Q: What does HSE give for orthorhombic Pt2Ni2CuRu3 in Fmmm (-2% (001) biaxial strain)?
A: The density of states within about 0.2 eV of the Fermi energy is 0.673 states/eV per atom, the strain energy Es is 12.69 meV atom⁻¹ and the ⟨σ∥⟩ (tension positive) is -8.416 GPa.

Task: estimate the LAK result for tetragonal Ti4RuCu3 in P4mm.
Answer: density of states within about 0.2 eV of the Fermi energy 0.798 states/eV per atom

Task: estimate the r²SCAN-L result for tetragonal Hf2CO in P4/mmm.
Answer: density of states within about 0.2 eV of the Fermi energy 0.338 states/eV per atom and mean carrier speed at the Fermi energy 7.832 10⁵ m/s

Task: estimate the BEEF-vdW result for tetragonal Mg2NbZn3 in P4/mmm.
Answer: density of states within about 0.2 eV of the Fermi energy 0.443 states/eV per atom

Q: What does HSE06+D3(BJ) give for trigonal GeSnS3Te in P3m1 (-1.5% (0001) biaxial strain, out-of-plane dimension fixed)?
A: The density of states within about 0.2 eV of the Fermi energy is 0.220 states/eV per atom, the strain energy Es is 4.397 meV atom⁻¹ and the ⟨σ∥⟩ (tension positive) is -2.212 GPa.

Q: What does OFR2 give for tetragonal Mg2La2Pd in I4/mmm (at the lattice parameters of Mg2Sc2Pd) (remark: doubtful)?
A: The density of states within about 0.2 eV of the Fermi energy is 0.821 states/eV per atom.

Q: What does PBEsol+SOC give for Au5Cu in P4/mmm?
A: The density of states within about 0.2 eV of the Fermi energy is 0.332 states/eV per atom.

Q: What does optB88-vdW give for Li2AuSi in F-43m (on the lattice of Li2AuGe)?
A: The density of states within about 0.2 eV of the Fermi energy is 0.285 states/eV per atom and the mean carrier speed at the Fermi energy is 8.959 10⁵ m/s.